compound & symmetry & case & method & remark & result \\
\hline
4H-CSi & P63mc, #186 & Si_{C}-Cl_{C} complex, 4H polytype, charge +3, C1 symmetry, local vibrational mode: the 2nd highest of 2, in a phonon gap & r2SCAN meta-GGA & its lab check passed, but had no case like this & isotope shift of the harmonic wavenumber (³⁰Si in place of ²⁸Si at the defect's Si) -10.5 cm-1; isotope shift of the harmonic wavenumber (³⁰Si in place of ²⁸Si at a Si 2.14 Å from the defect's Si) -5.6 cm-1 \\
α-quartz SiO2 & P3221 & B on Si's site next to interstitial Na, charge +1, C1 symmetry, local vibrational mode: the 3rd highest of 4, in a phonon gap & r2SCAN meta-GGA & its lab check passed, but had no case like this & isotope shift of the harmonic wavenumber (¹⁰B in place of ¹¹B at the defect's B) 4.7 cm-1 \\
c-Si & - & S_{Si}-N_{Si} complex, charge 0, C3v symmetry, local vibrational mode: the only one, 2-fold degenerate & r2SCAN meta-GGA & - & isotope shift of the harmonic wavenumber (¹⁵N in place of ¹⁴N at the defect's N) -17.7 cm-1 \\